First-principles data

methylated amorphous SiO2 with 2.8 Si-CH3/nm² and 1.4 OH/nm² (model of SiOCH), reaction O-H* + Ir(acac)3 → O-Ir(acac)2* + Hacac (Ir(acac)3 = tris(acetylacetonato)iridium) at a full inhibitor layer of (dimethylamino)trimethylsilane (bound by SiMe3(NMe2) + H* → SiC3H9* + C2H7N; 0.7 per nm²), cell footprint 1.45 nm², gas pressure set to 10 Pa by transition-state theory on rev-vdW-DF2//r2SCAN+rVV10 (remark: not checked against measurements; crowded by its periodic images; one patch of a glass that a learned potential made; the product can fall back, so it assumes a further step that takes 1 s; the slab may have a lower form; with estimated vibrations) -> log10 of the net rate per site in s⁻¹, ignoring competing reactions (150 °C) -27.6, log10 of the net rate per site in s⁻¹, ignoring competing reactions (250 °C) -22.4, log10 of the net rate per site in s⁻¹, ignoring competing reactions (350 °C) -18.9
amorphous Si3N4 with 4.3 NH2 and 4.3 NH per nm², reaction Mo(CO)6 → Mo(CO)5* + CO at a full inhibitor layer of acetic acid (bound by AcOH + NH2* → C2H3O2* + NH3; 4.3 per nm²), less one molecule per cell,, 1.16 nm² cell, gas at 10 Pa by transition-state theory on rev-vdW-DF2//r2SCAN+rVV10 (remark: not checked against measurements; its edge-sharing tetrahedra may be unusually reactive; one patch of a glass that a learned potential made; the slab has a lower form; with estimated vibrations) -> log10 of the net rate per site in s⁻¹, ignoring competing reactions (150 °C) -10.9, log10 of the net rate per site in s⁻¹, ignoring competing reactions (250 °C) -8.9, log10 of the net rate per site in s⁻¹, ignoring competing reactions (350 °C) -7.5